Calculated properties

UMg$_3$N$_4$ (space group I4/mmm); r2SCAN shifted to the HSE06 gap + spin-orbit coupling; calculated optical absorption onset relative to E$_g$: 0.53 eV; absorption threshold for vertical transitions at α = 10 μm⁻¹: 3.48 eV; direct absorption coefficient at 589 nm: 0.00 per μm; ideal PCE at 0.5 μm absorber thickness (direct transitions only): 4.9 %
IrRu$_3$Zr$_4$ (space group Pmmm); r2SCAN; compression modulus: 195 GPa
MoTiS$_3$ (space group P2$_1$/m); r2SCAN; titanium electric field gradient (V$_{zz}$): -2.88 ×10²¹ V/m²; (V$_{xx}$ − V$_{yy}$)/V$_{zz}$ at the Ti site: 0.67; size of the Ti NMR quadrupolar coupling C$_Q$: 17.2 MHz; highest nuclear quadrupole resonance frequency of titanium: 3.51 MHz; molybdenum electric field gradient (V$_{zz}$): -8.83 ×10²¹ V/m²; (V$_{xx}$ − V$_{yy}$)/V$_{zz}$ at the Mo site: 0.13
Zr$_2$CSe (space group R$\bar{3}$m); r2SCAN; mean Bader basin volume V$_{Bader}$ of Zr: 13.2 Å^3; mean Bader basin volume V$_{Bader}$ of C: 15.5 Å^3; mean Bader basin volume V$_{Bader}$ of Se: 24.8 Å^3
Bi$_3$SiO$_7$ (space group P6$_3$); r2SCAN; density: 8.32 g/cm^3
YSc2ZrSb2 (space group I4mm); r2SCAN; Y 4d partial density of states at the Fermi level per eV per Y atom: 0.62; Sc 3d partial density of states at the Fermi level per eV per Sc atom: 1.24; Zr 4d partial density of states at the Fermi level per eV per Zr atom: 1.16; Sb 5s partial density of states at the Fermi level per eV per Sb atom: 0.006; Sb 5p partial density of states at the Fermi level per eV per Sb atom: 0.062
Sr$_4$PS$_2$ (space group Cmcm); r2SCAN+rVV10; compression modulus: 43 GPa
Al$_3$Ca$_2$Ge (space group R$\bar{3}$m); r2SCAN (remark: metallic, and in good metals electrons carry most of the heat); B/G: 1.35; longitudinal speed of sound: 6.27 km s⁻¹; speed of sound (transverse waves): 3.82 km s⁻¹; average sound velocity: 4.22 km s⁻¹; Debye temperature: 458 K; glass limit of κ$_{lat}$: 1.0 W m-1 K-1
PbSc$_2$Se$_4$O$_{12}$ (space group P1); r2SCAN; calculated lowest direct energy gap with spin–orbit effects: 3.71 eV
Nb$_5$B$_2$Sb (space group I4/mcm); r2SCAN; average Nb Bader charge: 0.83 e; average B Bader charge: -1.38 e; average Sb Bader charge: -1.41 e
C3H5LiO2 (space group P21/c); r2SCAN+rVV10; electron effective mass m$_e$* along the b direction: 2.5 m₀; out-of-plane (⊥ ab) electron effective mass m*: 3.0 m₀; effective electron mass in the a direction: 39 m₀
Zn$_5$Ir$_2$Sr$_5$ (space group C2/m); r2SCAN; C11: 54.7 GPa; C12: 23.5 GPa; C13: 15.6 GPa; C22: 67.2 GPa; C23: 21.7 GPa; C33: 58.1 GPa
InAuHf (space group I4/mmm); r2SCAN; CIE L*: 82; redness (a*): -3; b*: -1; C* value in CIELAB color space: 3
Zn$_4$Au$_4$Pd$_3$ (space group Immm); r2SCAN; Drude plasma energy ħΩ_p: 6.70 eV; root-mean-square Fermi velocity: 10.1 ×10⁵ m/s; interconnect figure of merit ρλ: 11.5 ×10⁻¹⁶ Ω m²; lowest plasma frequency ω$_p$: 6.45 eV; plasma frequency along the direction where it is highest: 6.99 eV; resistivity × MFP along the best axis: 10.5 ×10⁻¹⁶ Ω m²
PdMgSc (space group Cmcm); r2SCAN; CIE L*: 76; redness (a*): 0.00; b*: 6; C* value in CIELAB color space: 6
Y$_4$As$_2$TeSe (space group P2/m); r2SCAN+rVV10 (remark: metallic, and in good metals electrons carry most of the heat); B/G: 1.57; longitudinal speed of sound: 4.99 km s⁻¹; speed of sound (transverse waves): 2.93 km s⁻¹; average sound velocity: 3.25 km s⁻¹; Debye temperature: 329 K; glass limit of κ$_{lat}$: 0.70 W m-1 K-1